Simulation summary

Bi2O2Te [I4/mmm]; PBEsol; density of states within about 0.4 eV of the Fermi level: 0.054 states/eV per atom
alpha-CdSO4 [Pmn21], (100) surface, 16.3 Å film; r²SCAN+D3(BJ); ionization energy: 7.9 eV